Calculations on wurtzite InSb (P63mc) with PET-OMAD-S+D3(BJ) (machine-learned potential) yield a ΔE_f of 0.01 eV/atom. Experiment gives InSb (cubic, F-43m) a formation enthalpy of -30.5 kJ/mol (298 K). Calculations on In4 S3 Se1 (P3m1, no. 156) with DFT (LDA) yield a conduction-band effective mass of 0.09 mₑ. With rigid-ion Morse (force field), we obtain for Sn2GeSiO8 (Cmmm) a volume per atom of 10.4 A^3/atom. With DFT-PBE, we obtain for Pb3 S1 Se3 Zn1 (R3m, no. 160) a volume per atom of 32.6 A^3/atom.